First-principles data

Within r²SCAN, Lu2WO6 in P42/mnm is found to have a density of 8.98 g/cm³, an energy above competing phases of 70 meV/atom and a cohesive energy of 6.95 eV/atom.
Within HSE, Ag₄SnGe₃P₄H₁₂I₈Br₄ in #1 is found to have a density of 3.62 g/cm³ and an energy above competing phases of 1 meV/atom.
K₂Ni(CN)₄ in #14 was studied in r²SCAN, where its density equals 1.87 g/cm³, its energy above competing phases equals 76 meV/atom and its cohesive energy equals 5.29 eV/atom. Measurements on it find a density of 1.875 g/cm³.
Hf₄MoTe₄ in #87 was studied in r²SCAN, where its density equals 10.32 g/cm³, its energy above competing phases equals 58 meV/atom, its cohesive energy equals 5.14 eV/atom and its states at Fermi level equals 0.46 per eV per atom.
Na₂Ir(OH)₆ in #2 was studied in r2SCAN+rVV10, where its density equals 4.37 g/cm³, its energy above competing phases equals 11 meV/atom and its cohesive energy equals 3.96 eV/atom.
Ga₈SbBr₈Cl₇ in #3 was studied in rev-vdW-DF2, where its density equals 3.58 g/cm³ and its energy above competing phases equals 90 meV/atom.
Within r2SCAN+rVV10, Sr₃TeS₂ in #164 is found to have a density of 4.16 g/cm³, an energy above competing phases of 37 meV/atom and a cohesive energy of 4.72 eV/atom.
Within r2SCAN+U+rVV10, PdV₂O₆ in #2 is found to have a density of 5.03 g/cm³ and an energy above competing phases of 10 meV/atom.
Within optB86b-vdW, gallium oxychloride in #29 is found to have a density of 3.35 g/cm³ and an energy above competing phases of 1 meV/atom.
CsRbHg in #160 was studied in vdW-DF-cx, where its density equals 3.64 g/cm³, its energy above competing phases equals 71 meV/atom and its states at Fermi level equals 0.43 per eV per atom.
Within r2SCAN+rVV10, Cs₂Ba₂₅Ti₂O₂₈ in #99 is found to have a density of 5.19 g/cm³, an energy above competing phases of 34 meV/atom, a cohesive energy of 5.35 eV/atom and a states at Fermi level of 0.10 per eV per atom.
Within r2SCAN+rVV10, GdBi₇MnGe₇Te₂₀ in #8 is found to have a density of 7.01 g/cm³, an energy above competing phases of 37 meV/atom and a cohesive energy of 3.17 eV/atom.
KSr₂Ni₅Ge₅ in #38 was studied in r2SCAN+rVV10, where its density equals 5.84 g/cm³, its energy above competing phases equals 117 meV/atom, its cohesive energy equals 4.17 eV/atom and its states at Fermi level equals 0.62 per eV per atom.
K₂ZnZrSeS₃ in #8 was studied in r²SCAN, where its density equals 3.51 g/cm³, its energy above competing phases equals 30 meV/atom and its cohesive energy equals 4.01 eV/atom.
Y5Ta2N5 in I4/mmm was studied in r²SCAN, where its density equals 7.83 g/cm³, its energy above competing phases equals 55 meV/atom, its cohesive energy equals 6.62 eV/atom and its states at Fermi level equals 0.43 per eV per atom.
nickel perrhenate in #164 was studied in r2SCAN+U+rVV10, where its density equals 5.57 g/cm³ and its energy above competing phases equals -95 meV/atom.
Cd₁₄TiTe₁₆ in #111 was studied in r²SCAN, where its density equals 5.55 g/cm³, its energy above competing phases equals 33 meV/atom and its cohesive energy equals 2.37 eV/atom.
Zn2Ge3Ta2O13 in P-1 was studied in r²SCAN, where its density equals 7.30 g/cm³, its energy above competing phases equals 67 meV/atom and its cohesive energy equals 5.55 eV/atom.
Within r²SCAN, WO3 in P-421m is found to have a density of 6.85 g/cm³, an energy above competing phases of 32 meV/atom and a cohesive energy of 6.40 eV/atom. Experimentally, WO3 (P21/c) has a density of 7.16 g/cm³ (crystalline, approximate) and a cohesive energy of 2439.8 kJ/mol (atomisation enthalpy at 298 K).
Pa₃AsN₄ in #166 was studied in r²SCAN, where its density equals 10.57 g/cm³, its energy above competing phases equals -65 meV/atom and its cohesive energy equals 7.05 eV/atom.
Fe₃Pt₅Si in #123 was studied in r²SCAN, where its density equals 14.92 g/cm³, its energy above competing phases equals 21 meV/atom, its cohesive energy equals 5.69 eV/atom and its states at Fermi level equals 0.44 per eV per atom.
Co8(TeO4)(SO4)7 in Cmm2 was studied in HSE, where its density equals 3.97 g/cm³ and its energy above competing phases equals 35 meV/atom.
Within r²SCAN, Ba₃HfSn₂O₉ in #123 is found to have a density of 7.54 g/cm³, an energy above competing phases of 10 meV/atom and a cohesive energy of 5.84 eV/atom.
Within GGA-PBEsol, BaLa₄Cu₄Au in #63 is found to have a density of 7.50 g/cm³, an energy above competing phases of 60 meV/atom and a states at Fermi level of 0.97 per eV per atom.
Cr₄O₅F₂ in #2 was studied in r2SCAN+U+rVV10, where its density equals 4.84 g/cm³ and its energy above competing phases equals 71 meV/atom.
Within r2SCAN+U, Li₂MnHfO₄ in #76 is found to have a density of 6.13 g/cm³ and an energy above competing phases of 50 meV/atom.
Within r²SCAN, BaBi2S4 in C2/c is found to have a density of 4.70 g/cm³, an energy above competing phases of 112 meV/atom and a cohesive energy of 3.58 eV/atom.
Within r²SCAN, ilmenite-type CuVO3 in R-3 is found to have a density of 5.47 g/cm³, an energy above competing phases of -4 meV/atom and a cohesive energy of 5.33 eV/atom.
Within r²SCAN, SrAu₂SnS₄ in #20 is found to have a density of 6.13 g/cm³, an energy above competing phases of 18 meV/atom and a cohesive energy of 3.80 eV/atom.
PbSn₃Mo₄O₁₆ in #6 was studied in r²SCAN, where its density equals 4.73 g/cm³, its energy above competing phases equals 92 meV/atom and its cohesive energy equals 5.25 eV/atom.
PbHg₆In₈Te₂₀ in #82 was studied in r2SCAN+rVV10, where its density equals 6.59 g/cm³, its energy above competing phases equals 33 meV/atom and its cohesive energy equals 2.57 eV/atom.
Sc₂GeN₂ in #129 (non-spin-polarized) was studied in r²SCAN, where its density equals 4.38 g/cm³, its cohesive energy equals 5.77 eV/atom and its states at Fermi level equals 0.174 per eV per atom.